r2SCAN+rVV10 predicts that BaGa$_4$C$_5$ in Pm has a formation energy of -0.2 eV/atom.